Computed values

rhombohedral Ti3MoC3N (No. 160)
functional: hybrid DFT (HSE06)
remark: doubtful: it includes the strain energy of another functional's geometry
formation energy: -0.99 eV/atom

orthorhombic Y5SbBi4 (No. 71)
functional: DFT (LDA)
remark: doubtful: it includes the strain energy of another functional's geometry
formation energy: -1.07 eV/atom

Mn2HfZr2S8 (C2/m)
functional: DFT (r2SCAN)
formation energy: -1.57 eV/atom

hexagonal MnRhAs (No. 186)
functional: DFT (r2SCAN)
remark: doubtful: it includes the strain energy of another functional's geometry
formation energy: -0.45 eV/atom

Zr2ZnN (R-3m)
functional: DFT (PBEsol)
formation energy: -1.07 eV/atom

monoclinic Sr2LaAl2Ge4 (No. 12)
functional: vdW-DF-cx
remark: doubtful: it includes the strain energy of another functional's geometry
formation energy: -0.62 eV/atom

Zn2SiO4-V (Imma)
functional: hybrid DFT (HSE06)
remark: doubtful: it includes the strain energy of another functional's geometry
formation energy: -2.09 eV/atom
experimental value: Zn2SiO4 (R-3): formation enthalpy = -1636.7 kJ/mol, or -2.4233 eV/atom (298 K)

rhombohedral Pd3Te2 (No. 155)
functional: SG4
remark: doubtful: it includes the strain energy of another functional's geometry
formation energy: -0.39 eV/atom

tetragonal CsKTl2Se4 (No. 97)
functional: PET-MAD-S 1.6 (machine-learned potential)
formation energy: -0.82 eV/atom

monoclinic SnGeO3 (No. 14), two-dimensional crystal, 1L
functional: hybrid DFT (HSE06)
remark: doubtful: it includes the strain energy of another functional's geometry
formation energy: -1.48 eV/atom

orthorhombic Ru3GaAl2 (No. 65)
functional: SevenNet-0 (machine-learned potential)
formation energy: -0.58 eV/atom

tetragonal Ni3AgAl4 (No. 123)
functional: hybrid DFT (HSE06)
remark: doubtful: it includes the strain energy of another functional's geometry
formation energy: -0.56 eV/atom

Zr6RuSe2 (P-62m)
functional: DFT (LDA)
formation energy: -0.80 eV/atom

Sn3SiGe (R3m)
functional: vdW-DF2
remark: doubtful: it includes the strain energy of another functional's geometry
formation energy: 0.17 eV/atom

Ga2Al5P5As2 (Cm)
functional: optB88-vdW
remark: doubtful: it includes the strain energy of another functional's geometry
formation energy: -0.62 eV/atom

Mg3LaY2Ir3 (Amm2)
functional: DFT (PBEsol)
formation energy: -0.59 eV/atom

TaIr3 (R-3m)
functional: SevenNet-0 (machine-learned potential)
formation energy: -0.67 eV/atom

cubic CaMgAgGa (No. 216)
functional: r2SCAN+SOC
remark: doubtful: it includes the strain energy of another functional's geometry
formation energy: -0.29 eV/atom

hexagonal ScTiIr (No. 189)
functional: hybrid DFT (HSE06)
remark: doubtful: it includes the strain energy of another functional's geometry
formation energy: -0.86 eV/atom

cubic Zr3InB (No. 221)
functional: PET-OMat-S (machine-learned potential)
formation energy: -0.43 eV/atom

orthorhombic RuCo2NiPtAl5 (No. 38)
functional: r2SCAN+rVV10
remark: doubtful: it includes the strain energy of another functional's geometry
formation energy: -0.68 eV/atom

V4CrCo (P4/mmm)
functional: hybrid DFT (HSE06)
remark: doubtful: it includes the strain energy of another functional's geometry
formation energy: 0.16 eV/atom

monoclinic Bi6Te7S (No. 8)
functional: DFT (LDA)
remark: doubtful: it includes the strain energy of another functional's geometry
formation energy: -0.17 eV/atom

SnGeSe2S (P21)
functional: r2SCAN-L
remark: doubtful: it includes the strain energy of another functional's geometry
formation energy: -0.38 eV/atom

tetragonal LaAg2Al2 (No. 139)
functional: DFT (r2SCAN)
formation energy: -0.38 eV/atom

monoclinic ZrTiSe2Te2 (No. 10), two-dimensional crystal, 1L
functional: r2SCAN+D3(BJ)
formation energy: -1.08 eV/atom

ScVO3 (R-3)
functional: DFT (LDA)
remark: doubtful: it includes the strain energy of another functional's geometry
formation energy: -3.19 eV/atom

hexagonal Hf2CSb (No. 194)
functional: rev-vdW-DF2
remark: doubtful: it includes the strain energy of another functional's geometry
formation energy: -0.81 eV/atom

Co5Te6 (R-3)
functional: DFT (r2SCAN)
remark: doubtful: a missing or small moment may come from starting with too little spin, or none
formation energy: -0.02 eV/atom

TiPt2CuAl2 (P2/m)
functional: DFT (r2SCAN)
formation energy: -0.54 eV/atom

tetragonal CsTcO4
functional: DFT (PBEsol)
formation energy: -1.82 eV/atom

rhombohedral Zr3O2 (No. 167)
functional: BLYP
remark: doubtful: it includes the strain energy of another functional's geometry
formation energy: -2.20 eV/atom